Calculations on ScAl2N3 (space group Imm2, #44) with DFT-r2SCAN yield a lowest ω_opt(Γ) (< 0 if imaginary) of 218.3 cm-1, a mean high-frequency relative permittivity of 5.106 and a long-wavelength index of refraction (isotropic average) of 2.260.
Calculations on Sc3S4 (space group I4/mmm, #139) (-0.8% biaxial strain parallel to (100)) with DFT-r2SCAN yield an electronic density of states near the Fermi level (within about 0.2 eV) of 0.269 states/eV per atom, an E_strain of 1.742 meV atom⁻¹ and a mean in-plane stress σ_∥ (positive = tensile) of -1.857 GPa.
With DFT-r2SCAN, we obtain for AgAl5 (space group P1) (on the lattice of MgAl5) (remark: doubtful) an electronic density of states near the Fermi level (within about 0.2 eV) of 0.382 states/eV per atom.
With MACE-MPA-0 (machine-learned potential), we obtain for Y2NBi (space group P4/nmm, #129) an average volume per atom of 23.3 A^3/atom.
With SevenNet-l3i5 (machine-learned potential), we obtain for OsSi2 (space group P4/mmm) a K_0 of 166 GPa.
With DFT-PBEsol, we obtain for Zr5Ru3 (space group P4/mmm, #123) (at the lattice parameters of Ti5Ru3) (remark: without LO-TO splitting) a highest Γ-point phonon frequency of 306 cm-1.
With PET-OMat-S (machine-learned potential), we obtain for orthorhombic copper germanide (+1.5% biaxial strain parallel to (001)) an average volume per atom of 12.9 A^3/atom.
With DFT-r2SCAN, we obtain for CoGe2I6 (space group C2/m, #12) (remark: doubtful) a m_e* of 4.54 m_e.